When HgPd2Cu3 (P-3m1) is calculated with DFT-r2SCAN (remark: doubtful: the cell and its end members may not have kept one structure), the energy of mixing from PdCu and HgCu in the Pm-3m structure is -46.14 meV/atom.